Relaxed structures from a DFT study of Ga on As's site near the interface of Al2O3 on cation-terminated In0.5Ga0.5As(001)

They can include metastable forms and reference structures, such as a clean host or a free molecule. Learned potentials proposed many of the starting structures, and made any amorphous part.

A periodic cell (Al58As47Ga29H2In28O98, charge +2), relaxed in r2SCAN:
262
Lattice="11.849 0 0 0 11.7451 0 0.4268 0.5867 31.418" pbc="T T T"
Ga 9.146 3.191 0.042
O 7.905 10.628 0.129
Ga 2.655 3.268 0.235
In 11.421 6.675 0.297
In 6.139 0.046 0.461
Ga 2.965 9.173 0.873
Ga 8.786 9.177 0.853
As 7.552 1.976 1.547
As 4.302 4.758 1.479
As 10.295 4.711 1.634
As 7.438 7.303 1.704
As 1.644 1.582 1.854
As 1.517 7.532 1.857
As 4.534 10.554 2.09
As 9.846 10.479 2.641
In 0.066 3.243 3.098
In 5.817 3.323 3.074
Ga 8.9 0.847 3.232
Ga 8.852 5.971 3.204
Ga 3.062 6.076 3.171
Ga 3.03 0.259 3.389
In 6.048 8.755 3.391
In 0.048 9.016 3.502
Ga 7.966 10.361 4.396
As 1.736 4.565 4.621
As 4.47 1.741 4.695
As 7.5 4.575 4.697
As 10.306 7.34 4.722
As 10.365 1.947 4.778
As 4.288 7.507 4.768
As 1.694 10.519 4.82
In 6.298 0.226 5.895
In 11.869 0.265 6.162
Ga 3.059 3.136 6.181
In 0.161 5.982 6.197
In 5.947 6.047 6.19
Ga 8.923 3.257 6.258
Ga 9.018 8.718 6.279
Ga 3.07 9.067 6.259
As 10.234 10.468 7.54
As 4.565 10.588 7.5
As 1.661 1.7 7.625
As 7.606 1.696 7.639
As 1.672 7.569 7.64
As 4.364 4.604 7.666
As 10.347 4.642 7.702
As 7.529 7.492 7.71
Ga 3.107 0.236 9.022
Ga 8.946 0.206 9.104
In 5.99 3.152 9.121
Ga 3.03 6.103 9.119
In 11.899 9.021 9.096
In 5.971 9.085 9.121
In 11.934 3.137 9.164
Ga 8.991 6.082 9.17
As 1.677 10.539 10.481
As 4.391 1.695 10.566
As 10.329 1.65 10.582
As 7.597 4.635 10.58
As 1.652 4.679 10.577
As 4.409 7.551 10.564
As 10.323 7.577 10.595
As 7.598 10.506 10.583
In 6.04 0.281 12.048
Ga 3.027 3.203 12.005
Ga 8.985 3.18 12.03
Ga 2.988 9.014 11.959
In 6.038 6.126 12.089
In 11.94 6.122 12.118
Ga 8.949 9.029 12.058
In 11.959 11.957 12.072
As 4.373 10.486 13.347
As 1.646 1.806 13.477
As 7.618 1.791 13.504
As 4.404 4.637 13.484
As 10.343 4.619 13.544
As 10.321 10.467 13.497
As 1.659 7.645 13.553
As 7.64 7.575 13.581
Ga 3.068 12.009 14.748
Ga 8.999 0.28 14.893
Ga 3.053 6.114 14.935
In 5.974 9.134 14.902
In 5.964 3.189 15.025
In 11.931 3.208 15.118
Ga 9.01 6.054 15.075
In 11.803 8.985 15.091
As 1.607 10.704 16.206
As 4.494 1.459 16.329
As 7.458 10.765 16.296
As 4.494 7.556 16.379
As 10.369 1.569 16.494
As 7.64 4.541 16.53
As 1.767 4.712 16.483
As 10.374 7.427 16.685
Ga 2.906 9.06 17.408
Ga 8.761 9.121 17.497
Ga 3.079 2.913 17.626
In 6.426 6.454 17.797
In 0.442 0.488 18.027
Ga 8.886 2.817 18.003
O 1.523 8.019 18.14
In 6.094 0.399 18.293
In 0.508 6.2 18.313
O 7.379 8.179 18.386
O 1.626 2.138 18.575
O 7.862 1.499 18.922
O 4.351 3.349 18.928
H 9.663 3.713 19.001
O 2.827 10.035 19.077
O 8.762 10.182 19.111
O 3.384 6.044 19.497
O 4.344 0.721 19.588
Al 1.363 9 19.583
O 5.746 10.276 19.66
O 0.752 4.642 19.758
Al 4.592 4.857 19.775
O 6.085 5.848 19.784
Al 7.238 9.317 19.757
O 11.513 9.356 19.823
O 11.68 11.781 19.952
Al 1.173 2.972 20.066
Al 10.208 10.663 20.121
Al 4.054 10.805 20.136
O 11.819 6.982 20.463
Al 4.399 2.265 20.568
Al 8.041 1.494 20.747
O 11.489 2.522 20.811
O 6.302 2.223 20.891
O 2.286 8.339 20.941
Al 3.127 6.836 20.985
O 9.603 0.512 21.113
O 2.625 2.949 21.079
Al 0.495 5.535 21.243
O 7.223 8.234 21.193
Al 11.031 8.364 21.331
O 4.78 4.045 21.362
Al 6.228 6.736 21.351
O 9.615 9.568 21.41
O 8.596 3.12 21.492
Al 11.452 0.867 21.628
O 3.218 10.636 21.788
Al 10.326 3.309 21.934
Al 6.741 3.714 21.895
O 7.373 11.948 21.924
O 2.158 5.682 21.987
O 4.58 6.953 21.976
O 4.334 1.218 22.161
O 10.999 4.93 22.228
O 6.962 5.463 22.349
O 1.278 0.942 22.379
Al 3.103 4.098 22.425
O 9.927 7.415 22.466
Al 8.524 8.579 22.494
O 0.362 9.076 22.519
Al 2.182 9.268 22.461
Al 6.014 1.116 22.603
Al 9.007 11.516 22.807
Al 2.903 12.123 22.804
O 10.888 11.472 23.039
O 11.044 2.34 23.243
O 6.548 2.728 23.352
Al 10.323 6.051 23.478
O 1.642 3.766 23.606
O 2.911 8.119 23.629
O 4.189 4.773 23.686
O 8.587 9.988 23.675
Al 1.077 2.078 23.782
Al 3.841 6.581 23.786
O 7.636 7.712 23.835
Al 11.836 10.249 23.815
O 8.858 1.195 23.955
Al 7.317 6.009 24.031
O 1.821 10.353 24.064
O 8.993 5.197 24.228
O 2.834 1.301 24.345
O 6.189 0.496 24.381
O 11.789 6.381 24.443
Al 7.352 1.813 24.601
Al 1.222 5.126 24.724
O 5.312 6.823 24.728
Al 10.351 1.689 24.879
Al 2.438 9.004 25.089
Al 8.212 8.961 25.098
O 12.128 1.465 25.229
Al 5.078 4.676 25.222
O 6.841 4.807 25.243
O 2.667 5.96 25.259
O 11.063 9.585 25.252
O 6.392 9.566 25.396
O 9.506 7.59 25.553
Al 8.577 4.16 25.689
Al 11.44 7.793 25.697
O 10.269 3.366 25.775
Al 6.107 11.245 25.843
Al 3.738 1.476 25.856
Al 5.43 8.177 25.876
O 4.671 3.043 25.951
O 7.854 2.542 26.083
O 1.284 8.337 26.217
O 3.765 8.781 26.213
O 9.789 0.513 26.268
O 1.068 4.327 26.314
O 4.607 11.821 26.55
O 8.626 9.716 26.711
Al 10.32 10.525 26.709
Al 0.777 1.077 26.836
O 4.575 5.375 26.898
Al 2.653 5.133 27.015
O 2.438 1.511 27.104
Al 11.446 3.694 27.077
O 11.171 6.614 27.064
Al 9.407 6.679 27.054
O 6.602 7.496 27.08
O 12.122 11.213 27.107
O 8.778 5.053 27.241
O 6.98 12.055 27.21
Al 8.494 1.273 27.339
Al 2.629 8.114 27.586
Al 4.907 3.677 27.709
O 11.6 2.104 27.886
O 1.946 6.473 27.998
Al 7.656 8.849 28.035
Al 5.63 6.341 28.102
O 3.155 3.833 28.205
O 10.84 9.487 28.251
Al 5.445 12.115 28.342
O 4.191 7.578 28.403
O 4.962 2.107 28.458
O 8.899 2.659 28.538
O 6.32 4.615 28.459
Al 12.13 6.255 28.458
O 8.892 7.482 28.476
O 6.087 9.726 28.468
Al 3.139 1.983 28.712
Al 8.065 4.212 28.675
O 11.757 4.541 28.684
O 1.98 9.541 28.709
Al 12.233 10.443 28.652
O 9.259 12.042 28.807
Al 10.52 1.482 29.2
O 3.736 11.922 29.159
Al 5.221 8.561 29.431
Al 10.003 8.504 29.482
O 8.441 9.501 29.56
O 6.2 7.1 29.732
O 11.443 7.224 29.711
Al 3.073 10.47 29.758
Al 8.089 11.171 29.775
O 11.747 11.802 29.785
O 6.536 12.045 29.84
O 1.772 2.181 29.864
Al 0.654 3.567 29.978
O 8.36 4.752 30.385
O 10.922 2.704 30.565
O 4.213 9.375 30.604
H 4.149 3.156 30.751
O 1.495 4.619 31.095
O 10.459 8.884 31.239
In 1.068 0.789 31.33
O 2.193 10.791 31.263
In 6.911 6.108 31.369

A periodic cell (Al58As47Ga29H2In28O98, charge +1, net moment 1 μB), relaxed in r2SCAN:
262
Lattice="11.849 0 0 0 11.7451 0 0.4268 0.5867 31.418" pbc="T T T"
Ga 9.129 3.19 0.063
O 7.879 10.62 0.139
Ga 2.648 3.28 0.258
In 11.397 6.681 0.308
In 6.116 0.052 0.465
Ga 2.917 9.173 0.861
Ga 8.79 9.188 0.883
As 4.298 4.776 1.478
As 7.542 1.965 1.557
As 10.272 4.721 1.645
As 7.428 7.323 1.73
As 1.616 1.599 1.861
As 1.497 7.529 1.864
As 4.464 10.573 2.045
As 9.886 10.507 2.61
In 11.887 3.25 3.119
In 5.815 3.334 3.071
Ga 8.853 5.999 3.234
Ga 3.059 6.085 3.183
Ga 8.807 0.802 3.302
Ga 3.003 0.267 3.39
In 6.021 8.851 3.36
In 11.876 9.013 3.513
Ga 7.984 10.313 4.396
As 1.742 4.561 4.624
As 4.475 1.735 4.681
As 7.501 4.576 4.703
As 4.306 7.529 4.748
As 10.349 1.925 4.777
As 10.313 7.345 4.76
As 1.687 10.514 4.825
In 6.315 0.225 5.866
In 11.872 0.267 6.179
Ga 3.08 3.138 6.173
In 0.179 5.989 6.195
In 5.97 6.085 6.186
Ga 8.996 8.846 6.218
Ga 8.936 3.256 6.259
Ga 3.081 9.065 6.254
As 4.583 10.588 7.492
As 1.683 1.704 7.624
As 7.623 1.682 7.634
As 1.693 7.568 7.649
As 10.296 10.472 7.599
As 4.392 4.615 7.653
As 10.363 4.643 7.701
As 7.575 7.522 7.686
Ga 3.128 0.236 9.016
Ga 8.979 0.207 9.105
In 6.011 3.153 9.105
Ga 3.054 6.102 9.111
Ga 8.998 6.103 9.144
In 11.927 9.033 9.107
In 5.999 9.078 9.1
In 11.95 3.14 9.157
As 1.716 10.533 10.494
As 4.415 1.697 10.561
As 10.35 1.656 10.59
As 7.623 4.636 10.567
As 1.674 4.676 10.576
As 4.436 7.552 10.56
As 10.348 7.57 10.597
As 7.617 10.504 10.579
In 6.06 0.278 12.038
Ga 3.045 3.2 11.997
Ga 9.002 3.186 12.024
Ga 3.019 9.015 11.958
Ga 8.969 9.024 12.045
In 6.06 6.12 12.073
In 11.953 6.12 12.108
In 11.98 11.954 12.063
As 4.4 10.483 13.353
As 1.668 1.799 13.477
As 7.637 1.788 13.5
As 4.424 4.635 13.481
As 10.364 4.615 13.548
As 1.68 7.638 13.549
As 10.338 10.463 13.493
As 7.66 7.568 13.577
Ga 3.087 12.002 14.745
Ga 3.068 6.109 14.928
In 5.996 9.124 14.899
Ga 9.014 12.019 14.886
In 5.979 3.184 15.016
In 11.945 3.198 15.11
Ga 9.026 6.049 15.067
In 11.821 8.979 15.078
As 1.62 10.698 16.205
As 4.505 1.46 16.33
As 7.473 10.759 16.295
As 4.506 7.552 16.379
As 10.38 1.565 16.495
As 7.654 4.536 16.529
As 1.779 4.707 16.479
As 10.386 7.426 16.681
Ga 2.914 9.053 17.405
Ga 8.772 9.116 17.495
Ga 3.084 2.911 17.622
In 6.435 6.447 17.792
In 0.447 0.483 18.021
Ga 8.894 2.815 17.998
O 1.533 8.01 18.144
In 6.099 0.397 18.28
In 0.508 6.194 18.297
O 7.391 8.171 18.387
O 1.633 2.132 18.578
O 7.865 1.499 18.922
O 4.352 3.346 18.932
H 9.669 3.703 19.006
O 2.832 10.029 19.08
O 8.767 10.178 19.113
O 3.387 6.04 19.501
O 4.349 0.716 19.592
Al 1.368 8.995 19.58
O 5.748 10.268 19.661
O 0.753 4.64 19.756
Al 4.596 4.854 19.775
O 6.089 5.845 19.785
Al 7.242 9.312 19.752
O 11.519 9.354 19.826
O 11.683 11.779 19.952
Al 1.176 2.97 20.063
Al 10.212 10.66 20.12
Al 4.059 10.801 20.135
O 11.818 6.979 20.466
Al 4.401 2.262 20.566
Al 8.042 1.492 20.743
O 11.492 2.519 20.813
O 6.303 2.221 20.892
O 2.286 8.337 20.944
Al 3.127 6.834 20.987
O 9.604 0.509 21.112
O 2.626 2.947 21.081
Al 0.495 5.532 21.239
O 7.225 8.231 21.192
Al 11.033 8.361 21.331
O 4.782 4.043 21.364
Al 6.228 6.734 21.35
O 9.619 9.564 21.41
O 8.597 3.117 21.492
Al 11.453 0.863 21.625
O 3.219 10.635 21.79
Al 10.327 3.305 21.934
Al 6.739 3.711 21.896
O 7.374 11.946 21.921
O 2.158 5.68 21.987
O 4.581 6.953 21.978
O 4.335 1.219 22.163
O 10.999 4.926 22.226
O 6.962 5.46 22.349
O 1.277 0.94 22.38
Al 3.102 4.096 22.426
O 9.926 7.411 22.468
Al 8.524 8.576 22.492
O 0.361 9.073 22.523
Al 2.18 9.268 22.462
Al 6.015 1.114 22.601
Al 9.007 11.515 22.806
Al 2.903 12.124 22.805
O 10.888 11.468 23.037
O 11.042 2.34 23.246
O 6.549 2.725 23.352
Al 10.322 6.046 23.476
O 1.639 3.763 23.607
O 2.907 8.118 23.628
O 4.187 4.773 23.686
O 8.583 9.985 23.672
Al 1.073 2.075 23.784
Al 3.835 6.58 23.787
O 7.631 7.709 23.831
Al 11.832 10.247 23.817
O 8.857 1.192 23.954
Al 7.32 6.005 24.029
O 1.818 10.353 24.064
O 8.991 5.193 24.227
O 2.83 1.303 24.345
O 6.189 0.49 24.376
O 11.785 6.377 24.444
Al 7.351 1.808 24.601
Al 1.218 5.122 24.726
O 5.302 6.82 24.734
Al 10.347 1.69 24.884
Al 2.432 9.003 25.089
Al 8.203 8.959 25.097
O 12.123 1.459 25.23
Al 5.072 4.686 25.227
O 6.838 4.809 25.242
O 2.663 5.958 25.258
O 11.055 9.583 25.252
O 6.382 9.563 25.391
O 9.498 7.587 25.554
Al 8.573 4.159 25.693
Al 11.432 7.79 25.699
O 10.265 3.368 25.775
Al 6.098 11.243 25.841
Al 3.73 1.481 25.86
O 4.665 3.048 25.949
Al 5.42 8.176 25.882
O 7.851 2.541 26.079
O 1.276 8.333 26.21
O 3.756 8.782 26.213
O 9.78 0.512 26.27
O 1.062 4.324 26.315
O 4.597 11.82 26.541
O 8.616 9.716 26.705
Al 10.311 10.525 26.712
Al 0.769 1.077 26.842
O 4.568 5.377 26.901
Al 2.646 5.132 27.02
O 2.429 1.514 27.105
Al 11.439 3.695 27.083
O 11.163 6.615 27.067
Al 9.399 6.681 27.059
O 6.595 7.494 27.079
O 12.113 11.212 27.109
O 8.772 5.054 27.243
O 6.971 12.056 27.203
Al 8.485 1.272 27.344
Al 2.618 8.115 27.587
Al 4.901 3.677 27.711
O 11.585 2.103 27.882
O 1.934 6.474 27.997
Al 7.641 8.853 28.034
Al 5.625 6.342 28.109
O 3.149 3.833 28.206
O 10.826 9.489 28.251
Al 5.437 12.111 28.344
O 4.181 7.575 28.397
O 4.953 2.104 28.452
O 8.889 2.662 28.534
O 6.315 4.615 28.455
Al 12.12 6.256 28.468
O 8.88 7.486 28.476
O 6.064 9.726 28.454
Al 3.128 1.984 28.719
Al 8.059 4.216 28.685
O 11.751 4.54 28.685
O 1.966 9.542 28.695
Al 12.217 10.446 28.659
O 9.246 12.047 28.811
Al 10.511 1.485 29.207
O 3.726 11.921 29.153
Al 5.205 8.564 29.43
Al 9.987 8.509 29.487
O 8.424 9.508 29.549
O 6.19 7.105 29.732
O 11.43 7.228 29.714
Al 3.055 10.472 29.749
Al 8.082 11.175 29.789
O 11.729 11.808 29.784
O 6.527 12.045 29.836
O 1.753 2.176 29.859
Al 0.644 3.569 29.989
O 8.355 4.756 30.388
O 10.909 2.71 30.566
O 4.187 9.375 30.594
H 4.122 3.152 30.758
O 1.492 4.627 31.088
O 10.44 8.891 31.235
O 2.147 10.782 31.235
In 1.043 0.792 31.344
In 6.923 6.138 31.386

A periodic cell (Al58As47Ga29H2In28O98, charge -2), relaxed in r2SCAN:
262
Lattice="11.849 0 0 0 11.7451 0 0.4268 0.5867 31.418" pbc="T T T"
In 6.609 5.675 0.02
In 0.492 0.086 0.106
Ga 9.093 3.14 0.076
O 7.905 10.601 0.154
Ga 2.705 3.348 0.284
In 11.41 6.638 0.301
In 6.15 0.063 0.496
Ga 2.922 9.174 0.872
Ga 8.991 9.282 0.916
As 4.407 4.804 1.51
As 7.673 1.85 1.637
As 10.266 4.706 1.651
As 1.696 1.697 1.836
As 1.555 7.478 1.838
As 7.511 7.485 1.782
As 10.587 10.814 1.891
As 4.417 10.632 2.019
In 0.065 3.243 3.145
In 5.92 3.285 3.071
Ga 8.989 0.362 3.245
Ga 3.115 6.095 3.214
Ga 8.903 6.085 3.243
In 0.084 9.124 3.338
Ga 3.025 0.377 3.404
In 6.073 9.065 3.393
Ga 7.74 10.571 4.612
As 4.473 1.822 4.746
As 10.329 1.863 4.703
As 1.713 4.644 4.652
As 7.535 4.636 4.697
As 10.334 7.541 4.696
As 4.345 7.621 4.717
As 1.7 10.564 4.807
In 6.093 0.169 6.031
In 0.124 6.119 6.123
Ga 8.943 9.113 6.077
In 11.879 0.321 6.167
Ga 3.055 3.231 6.159
Ga 8.931 3.218 6.19
In 5.995 6.175 6.159
Ga 3.053 9.094 6.242
As 7.576 1.723 7.641
As 1.683 1.76 7.637
As 4.41 4.693 7.646
As 10.331 4.694 7.629
As 7.629 7.628 7.629
As 10.336 10.538 7.644
As 4.426 10.605 7.648
As 1.665 7.61 7.662
Ga 3.039 0.28 9.093
Ga 8.981 0.278 9.072
In 6.023 3.221 9.092
In 11.92 3.216 9.094
Ga 3.05 6.151 9.091
Ga 8.966 6.16 9.079
In 6.01 9.097 9.071
In 11.925 9.107 9.109
As 10.34 1.732 10.587
As 4.407 1.762 10.568
As 1.664 4.713 10.568
As 7.622 4.703 10.579
As 4.428 7.598 10.571
As 10.34 7.603 10.583
As 7.618 10.548 10.567
As 1.67 10.567 10.586
In 6.052 0.317 12.005
Ga 3.033 3.243 11.988
Ga 8.993 3.24 12.012
Ga 3.019 9.054 11.972
Ga 8.959 9.057 12.017
In 11.927 0.268 12.073
In 6.045 6.165 12.065
In 11.937 6.16 12.077
As 4.406 10.523 13.364
As 1.658 1.833 13.487
As 7.631 1.82 13.496
As 4.412 4.674 13.491
As 10.305 10.499 13.509
As 10.363 4.656 13.558
As 7.656 7.602 13.585
As 1.672 7.657 13.558
Ga 3.076 0.285 14.74
Ga 8.989 0.308 14.891
Ga 3.054 6.135 14.931
In 5.993 9.153 14.892
In 5.97 3.207 14.995
In 11.939 3.231 15.101
Ga 9.018 6.08 15.061
In 11.807 9.005 15.056
As 1.609 10.716 16.206
As 4.499 1.486 16.33
As 7.464 10.776 16.314
As 4.501 7.58 16.383
As 10.37 1.6 16.502
As 7.643 4.553 16.529
As 1.774 4.724 16.494
As 10.382 7.451 16.686
Ga 2.903 9.071 17.4
Ga 8.765 9.126 17.496
Ga 3.077 2.927 17.622
In 6.419 6.459 17.788
In 0.429 0.5 18.011
Ga 8.882 2.845 17.999
O 1.538 8.013 18.155
In 6.093 0.414 18.263
In 0.489 6.203 18.296
O 7.391 8.172 18.396
O 1.634 2.134 18.587
O 7.864 1.513 18.924
O 4.349 3.342 18.943
H 9.646 3.725 19.027
O 2.825 10.04 19.088
O 8.763 10.18 19.126
O 3.39 6.031 19.51
O 4.353 0.712 19.601
Al 1.374 9.001 19.584
O 5.738 10.252 19.68
O 0.746 4.637 19.766
Al 4.602 4.85 19.782
O 6.092 5.841 19.79
Al 7.237 9.311 19.758
O 11.523 9.349 19.834
O 11.687 11.774 19.953
Al 1.174 2.97 20.067
Al 10.215 10.656 20.122
Al 4.061 10.798 20.14
O 11.813 6.972 20.473
Al 4.4 2.258 20.57
Al 8.04 1.488 20.74
O 11.492 2.514 20.82
O 6.301 2.218 20.895
O 2.291 8.33 20.944
Al 3.124 6.823 20.993
O 9.605 0.505 21.108
O 2.624 2.94 21.086
Al 0.484 5.525 21.249
O 7.225 8.222 21.195
Al 11.036 8.354 21.336
O 4.779 4.036 21.372
Al 6.227 6.725 21.356
O 9.622 9.556 21.411
O 8.595 3.108 21.501
Al 11.458 0.855 21.626
O 3.224 10.628 21.798
Al 10.324 3.294 21.946
Al 6.738 3.7 21.909
O 7.374 11.933 21.907
O 2.152 5.67 21.99
O 4.579 6.938 21.98
O 4.334 1.209 22.169
O 10.984 4.92 22.234
O 1.282 0.933 22.382
Al 3.098 4.088 22.433
O 6.952 5.45 22.358
O 9.927 7.402 22.466
Al 8.526 8.563 22.492
O 0.37 9.058 22.521
Al 2.188 9.257 22.465
Al 6.015 1.093 22.603
Al 9.015 11.496 22.795
Al 2.904 12.114 22.818
O 10.899 11.443 23.014
O 11.042 2.326 23.251
O 6.55 2.699 23.353
Al 10.299 6.04 23.494
O 1.634 3.751 23.602
O 2.913 8.106 23.626
O 4.19 4.752 23.697
O 8.581 9.973 23.663
Al 1.071 2.063 23.792
Al 3.836 6.563 23.81
O 7.643 7.695 23.826
Al 11.837 10.23 23.816
O 8.874 1.166 23.936
Al 7.274 6.004 24.053
O 1.823 10.339 24.063
O 8.966 5.183 24.233
O 6.206 0.455 24.363
O 2.827 1.29 24.356
O 11.779 6.362 24.437
Al 7.367 1.772 24.59
Al 1.208 5.109 24.727
O 5.327 6.828 24.708
Al 10.338 1.683 24.908
Al 8.204 8.944 25.092
Al 2.43 8.983 25.093
O 12.119 1.439 25.227
Al 5.065 4.616 25.24
O 6.817 4.78 25.242
O 2.653 5.951 25.237
O 11.046 9.556 25.228
O 6.383 9.547 25.375
O 9.507 7.565 25.549
Al 8.563 4.145 25.708
Al 11.43 7.769 25.71
O 10.272 3.366 25.781
Al 3.721 1.446 25.888
Al 5.428 8.164 25.888
Al 6.109 11.225 25.85
O 7.868 2.519 26.041
O 4.66 3.004 25.959
O 1.271 8.313 26.203
O 3.756 8.749 26.205
O 9.772 0.497 26.271
O 1.066 4.295 26.302
O 4.596 11.784 26.52
O 8.614 9.705 26.682
Al 10.31 10.506 26.698
Al 0.769 1.037 26.839
O 4.551 5.35 26.881
Al 2.645 5.098 27.022
O 12.13 11.16 27.048
O 2.422 1.478 27.121
Al 11.45 3.661 27.101
O 11.168 6.563 27.058
Al 9.402 6.659 27.061
O 6.601 7.467 27.061
O 8.736 5.057 27.239
O 6.976 12.052 27.197
Al 8.485 1.286 27.38
Al 2.63 8.085 27.594
Al 4.882 3.651 27.739
O 11.568 2.053 27.855
O 1.937 6.447 27.973
Al 7.642 8.85 28.03
Al 5.625 6.332 28.12
O 3.133 3.799 28.197
O 10.84 9.449 28.199
O 4.191 7.545 28.393
O 6.046 9.706 28.402
Al 5.455 12.081 28.373
O 4.94 2.072 28.455
O 8.753 2.68 28.504
O 6.276 4.617 28.459
Al 12.13 6.205 28.47
O 8.88 7.481 28.46
Al 0.399 10.391 28.607
Al 8.02 4.234 28.712
O 11.785 4.487 28.689
O 1.995 9.508 28.668
Al 3.109 1.936 28.768
O 9.279 12.072 28.836
O 3.741 11.882 29.134
Al 10.655 1.359 29.252
Al 5.212 8.557 29.425
Al 9.999 8.49 29.469
O 8.444 9.529 29.495
O 6.22 7.12 29.72
O 11.451 7.202 29.683
O 11.811 11.739 29.706
Al 3.051 10.457 29.762
Al 8.121 11.184 29.825
O 6.549 12.013 29.841
O 1.731 2.109 29.897
Al 0.671 3.526 30.041
O 8.376 4.779 30.386
O 10.918 2.663 30.548
O 4.199 9.364 30.579
H 4.124 3.248 30.698
O 1.53 4.654 31.052
O 10.446 8.832 31.181
O 2.147 10.753 31.226
